{"formula": "CdZn4Se5", "sg": "I-4m2", "case": "-0.8% uniaxial strain along [110]", "xc": "Stillinger-Weber (force field)", "energy relative to the unstrained cell [meV/atom]": 0.295, "uniaxial stress, positive in tension [GPa]": -0.497}
{"formula": "wurtzite AlP", "sg": "P63mc", "case": "+1% uniaxial strain along [1-100]", "xc": "BLYP", "energy relative to the unstrained cell [meV/atom]": 0.848, "uniaxial stress, positive in tension [GPa]": 1.221}
{"formula": "BaCaTi₂O₆", "sg": "P4/mmm", "case": "biaxial ε_∥ = -0.8%, (110) plane", "xc": "SevenNet-l3i5+D3(BJ) (machine-learned potential)", "energy relative to the unstrained cell [meV/atom]": 1.712, "mean in-plane stress, positive in tension [GPa]": -2.854}
{"formula": "MgZnO₂", "sg": "R3m", "case": "biaxial ε_∥ = -4.5%, (0001) plane", "xc": "rigid-ion Morse (force field)", "energy relative to the unstrained cell [meV/atom]": 37.60, "mean in-plane stress, positive in tension [GPa]": -11.77}
{"formula": "SnSeS", "case": "atomically thin sheet, +1.5% in-plane biaxial strain", "xc": "RPBE", "energy relative to the unstrained cell [meV/atom]": 4.136, "mean in-plane stress, positive in tension [N/m]": 1.051}
{"formula": "Ag₃CuIn₈", "sg": "C222", "case": "uniaxial [100] strain of -1.6%", "xc": "PET-OMat-S (machine-learned potential)", "remark": "doubtful: it relaxed to a cell whose proportions differ from the given one's by over 8%", "energy relative to the unstrained cell [meV/atom]": 0.503, "uniaxial stress, positive in tension [GPa]": -0.376}
{"formula": "SnZn3Hf4O12", "sg": "Im-3", "case": "+2.4% uniaxial strain along [110], other dimensions held", "xc": "GGA-PBEsol", "remark": "doubtful", "energy relative to the unstrained cell [meV/atom]": 5.999}
{"formula": "Ge3BiGaTe6", "sg": "R3m", "case": "-2.4% biaxial strain in the (0001) plane", "xc": "rev-vdW-DF2", "energy relative to the unstrained cell [meV/atom]": 7.164, "mean in-plane stress, positive in tension [GPa]": -1.638}
{"formula": "Ba₃TaTi₂O₉", "sg": "P4/mmm", "case": "biaxial ε_∥ = -1%, (001) plane", "xc": "MACE-MPA-0 (machine-learned potential)", "energy relative to the unstrained cell [meV/atom]": 2.606, "mean in-plane stress, positive in tension [GPa]": -3.114}
{"formula": "WSTe", "sg": "P-6m2", "case": "+3.6% [11-20] uniaxial strain, lateral dimensions fixed", "xc": "optB88-vdW", "remark": "doubtful: it includes the strain energy of another functional's geometry", "energy relative to the unstrained cell [meV/atom]": -12.23}
{"formula": "HfGe₂SiO₈", "sg": "Pm", "case": "biaxial ε_∥ = +0.8%, (001) plane", "xc": "DFT-LDA", "remark": "doubtful: it includes the strain energy of another functional's geometry", "energy relative to the unstrained cell [meV/atom]": 2.532}
{"formula": "chromatite (calcium chromate)", "case": "biaxial ε_∥ = -0.75%, (001) plane", "xc": "revPBE", "energy relative to the unstrained cell [meV/atom]": 0.549, "mean in-plane stress, positive in tension [GPa]": -0.813}
{"formula": "SiO2", "sg": "P6222", "case": "+1.2% biaxial strain in the (10-10) plane", "xc": "optB88-vdW", "energy relative to the unstrained cell [meV/atom]": 2.244, "mean in-plane stress, positive in tension [GPa]": 2.149}
{"formula": "Au₃Cu₅Sn₈", "sg": "Pm", "case": "uniaxial [001] strain of +1%", "xc": "PET-OMat-S (machine-learned potential)", "energy relative to the unstrained cell [meV/atom]": 0.575, "uniaxial stress, positive in tension [GPa]": 0.848}
{"formula": "CoNiCuAl3", "sg": "Amm2", "case": "+4.5% shear strain between [100] and [001]", "xc": "PET-MAD-S 1.6 (machine-learned potential)", "energy relative to the unstrained cell [meV/atom]": 9.720, "shear stress [GPa]": 5.796}
{"formula": "SnGe₃Te₄", "sg": "Cm", "case": "biaxial ε_∥ = +1.2%, (001) plane", "xc": "MACE-MPA-0 (machine-learned potential)", "energy relative to the unstrained cell [meV/atom]": 0.994, "mean in-plane stress, positive in tension [GPa]": 0.435}